Simulation summary

- hydroxylated anatase TiO2(001) with 4.7×10¹⁴ cm⁻² terminal OH groups, reaction O-H* + Zr(NMe2)4 → O-Zr(NMe2)3* + HNMe2 (first ligand exchange), in-plane supercell area 1.28 nm²: RPBE//r2SCAN+rVV10 (remark: r2SCAN+rVV10 missed its lab check on barriers; no saddle was found; other bonds change too) overall barrier (largest rise from any state to a later one, desorption included) 0.00 eV
- AlN(10-10), with one NH2 on each top Al and one H on each top N, reaction N-H* + AlCl3 → N-AlCl2* + HCl (first ligand exchange), 0.93 nm² cell: RPBE//r2SCAN+rVV10 (remark: r2SCAN+rVV10 missed its lab check on barriers; the path ends above the lowest product, and the step's own rise may be far lower) overall barrier (largest rise from any state to a later one, desorption included) 0.57 eV
- inward diffusion of B at the Al-terminated Al3Ti(110) surface, 1.4 B atoms/nm², from its most stable site up to 2.15 Å deep to that 2.15 to 5 Å deep: rev-vdW-DF2 (remark: not checked against measurements) overall barrier (without zero-point energy) 1.39 eV, zero-point correction to the barrier -0.03 eV, rate prefactor (300 °C) 8.7e+12 s⁻¹
- (11-20) facet of α-AlF3, ligand transfer F* + Al(CH3)3 → CH3* + AlF(CH3)2, which hands CH3 to a top Al atom (originally bonded to 5 F), 1.39 nm² slab cell: rev-vdW-DF2//r2SCAN+rVV10 (remark: r2SCAN+rVV10 missed its lab check on barriers; a higher saddle may lie on the way; a more strongly bound state lies off this path) overall barrier (largest rise from any state to a later one, desorption included) 1.56 eV
- amorphous Ta2O5 with 4.7 OH/nm², reaction O-Ta(NMe2)4* + H2O → O-Ta(NMe2)3(OH)* + HNMe2 (co-reactant's ligand exchange; following O-H* + Ta(NMe2)5 → O-Ta(NMe2)4* + HNMe2; the grafted Ta is bonded to one O and one OH of the surface), in-plane supercell area 1.27 nm²: RPBE//r2SCAN+rVV10 (remark: r2SCAN+rVV10 missed its lab check on barriers; a barrierless path may exist; one patch of a glass that a learned potential made; the path ends above the lowest product, and the step's own rise may be far lower) overall barrier (largest rise from any state to a later one, desorption included) 0.55 eV
- diffusion of subsurface N toward the Si/Ti-terminated TiSi(210) surface, axes b < c < a, 1.0 N atoms/nm², from its most stable site up to 2.15 Å deep to that on the surface: BEEF-vdW on rescaled rev-vdW-DF2 geometries (remark: not checked against measurements; a lower route may have been missed) overall barrier (without zero-point energy) 0.69 eV
- inward B diffusion step at the CoSi2(110) surface terminated by Co and Si, 1.2 B nm⁻², initial state: lowest-energy site ≤ 2.15 Å deep, final state: lowest-energy site 2.15–4.3 Å deep: r2SCAN+rVV10 on rescaled rev-vdW-DF2 geometries (remark: not checked against measurements; a host atom moved far off its site; a lower route may have been missed; the saddle leads to a state with a displaced host atom) overall barrier (without zero-point energy) 1.75 eV
- α-quartz SiO2(10-10) with 7.6 vicinal silanols per nm², etch step (*O)3Si(OH) + HF(g) + NH3(g) → (*O)2SiF(OH) + *OH + NH3(g) (HF breaking the Si-O back bond, with NH3 as the proton's relay), 1.31 nm² cell: HSE06-D3(BJ)//r2SCAN+rVV10 with a ωB97M-V cluster correction (remark: r2SCAN+rVV10 missed its lab check on barriers; a better way to the gas may need less; a higher saddle may lie on the way; a proton is already shared or passed in the adsorbed state) overall barrier (largest rise from any state to a later one, desorption included) 2.09 eV
- ZnF2 surface with (110) orientation, ligand transfer F* + GeCl4 → Cl* + GeFCl3, which hands Cl to a top Zn atom (originally bonded to 5 F), 1.65 nm² slab cell: HSE06-D3(BJ)//r2SCAN+rVV10 (remark: r2SCAN+rVV10 missed its lab check on barriers; a more strongly bound state lies off this path) overall barrier (largest rise from any state to a later one, desorption included) 0.77 eV
- In2O3(111) (bixbyite, Ia-3, fluorinated surface, 3.4 F/nm²), ligand transfer F* + Hacac → acac* + HF, which hands acac to a top In atom (originally bonded to 3 O and 3 F), 1.78 nm² slab cell: ωB97M-V//r2SCAN+rVV10 (remark: r2SCAN+rVV10 missed its lab check on barriers; a barrierless path may exist; a higher saddle may lie on the way; a more strongly bound state lies off this path; no saddle was found; the barrier may be largely the molecule's release from another site; the ligand ends on another atom; the reagent may bind far more strongly at the surface's O) overall barrier (largest rise from any state to a later one, desorption included) 0.63 eV